First-principles data

compound & space group & system & theory & remark & ⁶⁷Zn principal hyperfine coupling constant (smallest in magnitude) [MHz] & intermediate-magnitude principal value of the ⁶⁷Zn hyperfine tensor [MHz] & zinc-67 hyperfine interaction along the principal axis of strongest coupling [MHz] \\
\hline
InGaZnO4 & P2/m & Rh on Ga's site, Ga and Zn ordered in rows, charge -1, spin 1/2, about Cs symmetry, nucleus: Zn with 4 O at 1.95 to 1.99 Å, 3.14 Å from the atom with the most spin, mean of 2 alike & HSE06 & the isotropic part lacks core polarization & -3.95 & -4.73 & -6.36 \\
ZnO & - & defect pair of the O vacancy and Zn-site Ag, charge 0, spin 1/2, about Cs symmetry, nucleus: Zn with 3 O at 1.94 to 1.95 Å, 2.77 Å from the atom with the most spin, mean of 2 alike & HSE06 & this charge is never the stable one; the isotropic part lacks core polarization & 64.6 & 65.0 & 84.3 \\